Simulation summary

intermetallic Sc2NbZn (#123) was studied in SevenNet-l3i5 (machine-learned potential), where its G_VRH equals 17.69 GPa, its Young's modulus (Voigt–Reuss–Hill average) equals 49.39 GPa, its stiffness matrix element C11 equals 106.3 GPa, its stiffness matrix element C12 equals 67.92 GPa, its stiffness matrix element C13 equals 74.85 GPa and its stiffness matrix element C33 equals 78.27 GPa.
Within PET-MAD-S 1.6 (machine-learned potential), intermetallic La2Ag3CuAl4 (#115) is found to have a G_VRH of 31.84 GPa, a Young's modulus (Voigt–Reuss–Hill average) of 84.22 GPa, a stiffness matrix element C11 of 135.4 GPa, a stiffness matrix element C12 of 34.27 GPa, a stiffness matrix element C13 of 65.30 GPa and a stiffness matrix element C33 of 112.5 GPa.
Within PET-OMat-S (machine-learned potential), CsRbTlBi (Imm2) is found to have a G_VRH of 5.00 GPa, a Young's modulus (Voigt–Reuss–Hill average) of 12.89 GPa, a Hill-averaged Poisson ratio of 0.290, a speed of sound (longitudinal, polycrystalline) of 1.744 km/s, an isotropic aggregate VS of 0.949 km/s and a Debye characteristic temperature from elastic data of 87.16 K.
ordered CdGeP0.5As1.5 (#5) was studied in PET-MAD-S 1.6+D3(BJ) (machine-learned potential), where its G_VRH equals 30.02 GPa, its Young's modulus (Voigt–Reuss–Hill average) equals 78.22 GPa, its maximum phonon frequency at Γ (simulation cell) equals 355.2 cm-1, its Hill-averaged Poisson ratio equals 0.303, its speed of sound (longitudinal, polycrystalline) equals 4.440 km/s and its isotropic aggregate VS equals 2.361 km/s.
Within HSE, ordered In0.5Ga0.25Al0.25P0.5As0.5 (#5) is found to have a G_VRH of 40.54 GPa, a Young's modulus (Voigt–Reuss–Hill average) of 102.3 GPa, a mixing enthalpy with respect to Fmm2 Ga3AlP2As2 and Fmm2 In3AlP2As2 of 2.993 meV/atom, a Hill-averaged Poisson ratio of 0.262, an empirical-model Hv of 6.121 GPa and a speed of sound (longitudinal, polycrystalline) of 5.204 km/s.
Within SevenNet-0 (machine-learned potential), intermetallic Pt7Ni4 (#2) is found to have a G_VRH of 52.09 GPa, a Young's modulus (Voigt–Reuss–Hill average) of 145.6 GPa, a Hill-averaged Poisson ratio of 0.398, a speed of sound (longitudinal, polycrystalline) of 4.228 km/s, an isotropic aggregate VS of 1.740 km/s and a Debye characteristic temperature from elastic data of 243.0 K.
intermetallic TiNi5 (#65) was studied in SevenNet-l3i5 (machine-learned potential), where its G_VRH equals 65.41 GPa, its Young's modulus (Voigt–Reuss–Hill average) equals 175.4 GPa, its Hill-averaged Poisson ratio equals 0.341, its speed of sound (longitudinal, polycrystalline) equals 5.714 km/s, its isotropic aggregate VS equals 2.808 km/s and its Debye characteristic temperature from elastic data equals 417.3 K.
intermetallic Mg8Au3Bi2 (#65) was studied in SevenNet-l3i5 (machine-learned potential), where its G_VRH equals 14.23 GPa, its Young's modulus (Voigt–Reuss–Hill average) equals 38.41 GPa, its Hill-averaged Poisson ratio equals 0.350, its speed of sound (longitudinal, polycrystalline) equals 3.125 km/s, its isotropic aggregate VS equals 1.501 km/s and its Debye characteristic temperature from elastic data equals 173.4 K.
CrPt12Pd3 (P4/mmm) was studied in SevenNet-0 (machine-learned potential), where its G_VRH equals 52.25 GPa, its Young's modulus (Voigt–Reuss–Hill average) equals 145.3 GPa, its stiffness matrix element C11 equals 254.8 GPa, its stiffness matrix element C12 equals 204.5 GPa, its stiffness matrix element C13 equals 202.5 GPa and its stiffness matrix element C33 equals 255.8 GPa.
CdSnZn2Te4 (C2/m) was studied in PET-OMat-S (machine-learned potential), where its G_VRH equals 20.84 GPa, its Young's modulus (Voigt–Reuss–Hill average) equals 54.42 GPa, its Hill-averaged Poisson ratio equals 0.305, its speed of sound (longitudinal, polycrystalline) equals 3.340 km/s, its isotropic aggregate VS equals 1.768 km/s and its Debye characteristic temperature from elastic data equals 195.7 K.
Within r²SCAN, ScK2SbTe4 (#10) is found to have a G_VRH of 19.30 GPa, a Young's modulus (Voigt–Reuss–Hill average) of 47.97 GPa, a Hill-averaged Poisson ratio of 0.243, a speed of sound (longitudinal, polycrystalline) of 3.528 km/s, an isotropic aggregate VS of 2.055 km/s and a Debye characteristic temperature from elastic data of 208.9 K.
Zr3SeS (#63) was studied in GGA-PBEsol, where its G_VRH equals 55.91 GPa, its Young's modulus (Voigt–Reuss–Hill average) equals 138.7 GPa, its maximum phonon frequency at Γ (simulation cell) equals 293.5 cm-1, its mixing enthalpy with respect to I4/mmm Zr3Se2 and I4/mmm Zr3S2 equals 16.20 meV/atom, its Hill-averaged Poisson ratio equals 0.240 and its speed of sound (longitudinal, polycrystalline) equals 5.035 km/s.
Within PET-MAD-S 1.6 (machine-learned potential), Ca5MgSe6 (calcium magnesium selenide) (#189) is found to have a G_VRH of 12.98 GPa, a Young's modulus (Voigt–Reuss–Hill average) of 35.23 GPa, a maximum phonon frequency at Γ (simulation cell) of 241.7 cm-1 and a Hill-averaged Poisson ratio of 0.357.
Cd2AgCu3Si2Te8 (#5) was studied in PET-OMat-S (machine-learned potential), where its G_VRH equals 17.70 GPa, its Young's modulus (Voigt–Reuss–Hill average) equals 46.98 GPa, its maximum phonon frequency at Γ (simulation cell) equals 342.4 cm-1, its mixing enthalpy with respect to I-42m Cu2CdSiTe4 and I-42m Ag2CdSiTe4 equals 3.505 meV/atom, its Hill-averaged Poisson ratio equals 0.327 and its speed of sound (longitudinal, polycrystalline) equals 3.501 km/s.
Within PET-OMat-S (machine-learned potential), Ru5Ir (P-62m) is found to have a G_VRH of 177.3 GPa, a Young's modulus (Voigt–Reuss–Hill average) of 446.6 GPa, a stiffness matrix element C11 of 555.3 GPa, a stiffness matrix element C12 of 184.0 GPa, a stiffness matrix element C13 of 170.0 GPa and a stiffness matrix element C33 of 628.6 GPa.
Within PET-OMat-S (machine-learned potential), intermetallic V2Ni13 (#2) is found to have a G_VRH of 87.59 GPa, a Young's modulus (Voigt–Reuss–Hill average) of 229.4 GPa, a Hill-averaged Poisson ratio of 0.309, a speed of sound (longitudinal, polycrystalline) of 6.028 km/s, an isotropic aggregate VS of 3.167 km/s and a Debye characteristic temperature from elastic data of 474.6 K.
Within GGA-PBEsol, BaPdSe2 (Cmcm) is found to have a G_VRH of 16.99 GPa, a Young's modulus (Voigt–Reuss–Hill average) of 44.57 GPa, a maximum phonon frequency at Γ (simulation cell) of 267.3 cm-1, a Hill-averaged Poisson ratio of 0.312, a speed of sound (longitudinal, polycrystalline) of 3.199 km/s and an isotropic aggregate VS of 1.673 km/s.
W3P2N (#155) was studied in PET-MAD-S 1.6 (machine-learned potential), where its G_VRH equals 125.6 GPa, its Young's modulus (Voigt–Reuss–Hill average) equals 325.5 GPa, its maximum phonon frequency at Γ (simulation cell) equals 434.3 cm-1, its mixing enthalpy with respect to P-6m2 WN and P-6m2 WP equals 216.5 meV/atom, its Hill-averaged Poisson ratio equals 0.296 and its speed of sound (longitudinal, polycrystalline) equals 5.702 km/s.
Ca2Ru3O8 (calcium ruthenium oxide) (#12) was studied in GGA-PBEsol (remark: doubtful), where its G_VRH equals 50.59 GPa, its Young's modulus (Voigt–Reuss–Hill average) equals 136.2 GPa, its Hill-averaged Poisson ratio equals 0.345, its speed of sound (longitudinal, polycrystalline) equals 6.307 km/s, its isotropic aggregate VS equals 3.064 km/s and its Debye characteristic temperature from elastic data equals 446.2 K.
Mn3CrAl4B4 (manganese chromium aluminum boride) (#8) was studied in PET-OMat-S (machine-learned potential), where its G_VRH equals 44.94 GPa, its Young's modulus (Voigt–Reuss–Hill average) equals 123.0 GPa, its maximum phonon frequency at Γ (simulation cell) equals 917.5 cm-1, its mixing enthalpy with respect to Cmmm MnAlB and Cmmm CrAlB equals -1.847 meV/atom, its Hill-averaged Poisson ratio equals 0.369 and its speed of sound (longitudinal, polycrystalline) equals 6.898 km/s.
ordered Na0.5Li0.5B6C (#6) was studied in r²SCAN, where its G_VRH equals 190.6 GPa, its Young's modulus (Voigt–Reuss–Hill average) equals 433.2 GPa, its maximum phonon frequency at Γ (simulation cell) equals 1488 cm-1, its mixing enthalpy with respect to Amm2 LiB6C and Amm2 NaB6C equals 0.227 meV/atom, its Hill-averaged Poisson ratio equals 0.136 and its speed of sound (longitudinal, polycrystalline) equals 13.54 km/s.
ordered Hf0.75Zr0.25Fe (#123) was studied in MACE-MPA-0 (machine-learned potential), where its G_VRH equals 76.51 GPa, its Young's modulus (Voigt–Reuss–Hill average) equals 195.0 GPa, its stiffness matrix element C11 equals 270.4 GPa, its stiffness matrix element C12 equals 80.32 GPa, its stiffness matrix element C13 equals 80.90 GPa and its stiffness matrix element C33 equals 271.5 GPa.
Within GGA-PBEsol, Mg2CaP2O8 (#147) is found to have a G_VRH of 30.46 GPa, a Young's modulus (Voigt–Reuss–Hill average) of 81.82 GPa, a stiffness matrix element C11 of 135.6 GPa, a stiffness matrix element C12 of 60.76 GPa and a stiffness matrix element C13 of 65.94 GPa.
Within PET-OMat-S (machine-learned potential), intermetallic FeCoPt4Ni3 (#8) is found to have a G_VRH of 94.86 GPa, a Young's modulus (Voigt–Reuss–Hill average) of 240.0 GPa, a maximum phonon frequency at Γ (simulation cell) of 243.6 cm-1, a mixing enthalpy with respect to C2/m Fe2Pt4Ni3 and C2/m Co2Pt4Ni3 of 0.391 meV/atom, a Hill-averaged Poisson ratio of 0.265 and a speed of sound (longitudinal, polycrystalline) of 4.418 km/s.
ordered Hf0.5Ti0.5GeO4 (#44) was studied in GGA-PBEsol, where its G_VRH equals 104.2 GPa, its Young's modulus (Voigt–Reuss–Hill average) equals 271.2 GPa, its Hill-averaged Poisson ratio equals 0.302, its speed of sound (longitudinal, polycrystalline) equals 7.470 km/s, its isotropic aggregate VS equals 3.982 km/s and its Debye characteristic temperature from elastic data equals 604.4 K.
Within MACE-MPA-0 (machine-learned potential), Fe5Si2Ge (#139) is found to have a G_VRH of 107.4 GPa, a Young's modulus (Voigt–Reuss–Hill average) of 277.3 GPa, a maximum phonon frequency at Γ (simulation cell) of 339.4 cm-1, a mixing enthalpy with respect to Im-3m Fe5Si3 and Im-3m Fe5Ge3 of 17.77 meV/atom, a Hill-averaged Poisson ratio of 0.291 and a speed of sound (longitudinal, polycrystalline) of 6.896 km/s.
Ba3SiGe2O9 (R-3m) was studied in SevenNet-0 (machine-learned potential), where its G_VRH equals 61.13 GPa, its Young's modulus (Voigt–Reuss–Hill average) equals 155.6 GPa, its stiffness matrix element C11 equals 202.3 GPa, its stiffness matrix element C12 equals 79.84 GPa, its stiffness matrix element C13 equals 46.79 GPa and its stiffness matrix element C33 equals 279.7 GPa.
intermetallic MnRu5 (#10) was studied in PET-OMat-S (machine-learned potential), where its G_VRH equals 140.8 GPa, its Young's modulus (Voigt–Reuss–Hill average) equals 343.5 GPa, its maximum phonon frequency at Γ (simulation cell) equals 231.6 cm-1, its Hill-averaged Poisson ratio equals 0.220, its speed of sound (longitudinal, polycrystalline) equals 5.851 km/s and its isotropic aggregate VS equals 3.507 km/s.
Within MACE-MPA-0 (machine-learned potential), TaNb3Mn2Ru6 (I4mm) is found to have a G_VRH of 67.57 GPa, a Young's modulus (Voigt–Reuss–Hill average) of 183.3 GPa, a maximum phonon frequency at Γ (simulation cell) of 246.5 cm-1, a mixing enthalpy with respect to P4/mmm Ta2MnRu3 and P4/mmm Nb2MnRu3 of -0.573 meV/atom, a Hill-averaged Poisson ratio of 0.356 and a speed of sound (longitudinal, polycrystalline) of 5.352 km/s.
Within SevenNet-0 (machine-learned potential), intermetallic FeCu2Pt2Pd4 (#44) is found to have a G_VRH of 37.83 GPa, a Young's modulus (Voigt–Reuss–Hill average) of 104.3 GPa, a maximum phonon frequency at Γ (simulation cell) of 194.2 cm-1, a mixing enthalpy with respect to I4/mmm FePt4Pd4 and I4/mmm FeCu4Pd4 of -30.20 meV/atom, a Hill-averaged Poisson ratio of 0.379 and a speed of sound (longitudinal, polycrystalline) of 3.887 km/s.
Within MACE-MPA-0 (machine-learned potential), PdNiSb4 (palladium nickel antimonide) (#14) is found to have a G_VRH of 31.12 GPa, a Young's modulus (Voigt–Reuss–Hill average) of 82.96 GPa, a Hill-averaged Poisson ratio of 0.333, a speed of sound (longitudinal, polycrystalline) of 3.904 km/s, an isotropic aggregate VS of 1.954 km/s and a Debye characteristic temperature from elastic data of 232.4 K.
CsRbPdH4 (cesium rubidium palladium hydride) (#119) was studied in HSE, where its G_VRH equals 5.40 GPa, its Young's modulus (Voigt–Reuss–Hill average) equals 14.16 GPa, its mixing enthalpy with respect to I4/mmm Rb2PdH4 and I4/mmm Cs2PdH4 equals 6.287 meV/atom, its Hill-averaged Poisson ratio equals 0.310, its speed of sound (longitudinal, polycrystalline) equals 2.440 km/s and its isotropic aggregate VS equals 1.280 km/s.